ScYN2(001) surface (space group I41/amd, No. 141), thickness t = 11.6 Å
functional: DFT-PBEsol
ionization potential: 3.30 eV

marrite (PbAgAsS3), (001) surface plane, thickness t = 7.3 Å
functional: HISS+SOC
ionization potential: 5.87 eV

Ag2SiSe3(010) surface (space group P21/c, No. 14), thickness t = 10.3 Å
functional: N12
ionization potential: 5.21 eV

LaSeCl(100) surface (space group Pnma, No. 62), thickness t = 18.8 Å
functional: r2SCAN+SOC
ionization potential: 5.93 eV

Y2Se3(001) surface (space group Fddd, No. 70), thickness t = 18.1 Å
functional: DFT (r2SCAN)
ionization potential: 5.41 eV

wolframite-type ScTaO4 (space group P2/c), (110) surface, 3.7 Å film
functional: HSE03
ionization potential: 7.78 eV

Cu2ZnBr4 (space group I-42m), (101) surface, 10.0 Å film
functional: DFT-PBEsol
ionization potential: 5.59 eV

SnSiGe2(010) surface (space group Pmc21, No. 26), 21.3 Å layer with hydrogen surface passivation
functional: HISS
ionization potential: 4.61 eV

Zn3MgSe3Te(11-20) surface (space group R3m, No. 160), thickness t = 8.2 Å
functional: DFT-PBEsol
ionization potential: 5.63 eV

BSe, point defect Ga_B in a sheet, substitution level 1/32
functional: hybrid DFT (HSE06)
ionization potential: 6.19 eV

sigma-Ni2P2O7(010) surface (space group P21/c, No. 14), thickness t = 9.8 Å
functional: hybrid DFT (HSE06)
remark: not the ground state
ionization potential: 8.20 eV

NiGaO3, (001) film, about 9 Å thick ({0001} on the underlying hexagonal axes), with In for the outermost Ga
functional: SCAN+rVV10
ionization potential: 4.46 eV

AgInSeTe (space group Cc), (010) surface, 8.8 Å film
functional: TASK
ionization potential: 5.53 eV

double perovskite OsCuSr2O6(100) surface, thickness t = 8.0 Å
functional: DFT (r2SCAN)
ionization potential: 4.64 eV

CsHO(010) surface (space group Pnma, No. 62), thickness t = 8.6 Å
functional: r2SCAN+rVV10
ionization potential: 3.38 eV

CrLa2O6(001) surface (space group C2/c, No. 15), thickness t = 4.0 Å
functional: optB88-vdW
ionization potential: 5.57 eV

CrLiSe2, thin film exposing the (11-20) face, approximately 7 Å thick, {110} in cubic notation, with copper replacing the outermost lithium
functional: hybrid DFT (HSE06)
ionization potential: 5.64 eV

LiSeAsS(010) surface (space group Cm, No. 8), thickness t = 13.2 Å
functional: DFT (r2SCAN)
ionization potential: 5.42 eV

ReTl2Cl2Br4(110) surface (space group C2/m, No. 12), thickness t = 11.5 Å
functional: r2SCAN+rVV10
remark: not the ground state
ionization potential: 6.05 eV

Janus SnSSe (space group P3m1, No. 156), two-dimensional (2D) nanosheet, 5-layer stack
functional: DFT (LDA)
remark: doubtful
ionization potential: 6.57 eV

ScInO3(11-20) surface (space group R3m, No. 160), thickness t = 5.1 Å
functional: DFT (r2SCAN)
ionization potential: 6.17 eV

AlAg2BSe4(100) surface (space group I-4, No. 82), thickness t = 8.6 Å
functional: DFT (r2SCAN)
ionization potential: 5.66 eV

Sr4O3F2(001) surface (space group C2/m, No. 12), thickness t = 15.3 Å
functional: DFT (LDA)
ionization potential: 4.99 eV

CaO2(100) surface (space group Pna21, No. 33), thickness t = 7.0 Å
functional: TM
ionization potential: 4.34 eV